Calculated properties

According to HISS, interstitial O in amorphous InGaZnO4 (at a site where it rests at charge 0 as a peroxide ion, with O bonded to Ga at 2.05 Å, and O bonded to In at 2.15 Å, In at 2.21 Å, In at 2.65 Å) (remark: a learned potential made the glass; not checked against measurements, and a related check on crystals missed; a single hole may be bound too weakly; one site in one model) has a transition level ε(−/0) measured down from the CBM of 0.81 eV, a transition level ε(2−/−) measured down from the CBM of 1.62 eV, a transition level ε(−/0) measured from the VBM of 2.62 eV and a transition level ε(2−/−) measured from the VBM of 1.81 eV.